GaAlAs2 in the P-4m2 structure with 3.12% substitution of Al by Mg (3.4×10²⁰ cm⁻³), ordered alloy, neutral dopants in a periodic supercell, undoped r2SCAN lattice parameters, without SOC by TASK on r2SCAN geometries (remark: the same calculation in HSE06 missed its lab check) → optical effective mass along c (undoped host with as many holes in rigid bands) 0.460 m_e, optical effective mass perpendicular to c (undoped host with as many holes in rigid bands) 0.466 m_e
AlN (P63mc) at a doping level of 1.3×10²¹ cm⁻³ (2.78% substitution of N by O), periodic dopants in charge state q = 0, undoped lattice parameters from r2SCAN, w/o SOC by DFT-r2SCAN (remark: the same calculation in HSE06 missed its lab check) → optical effective mass along c (undoped host with as many electrons in rigid bands) 0.453 m_e, optical effective mass perpendicular to c (undoped host with as many electrons in rigid bands) 0.523 m_e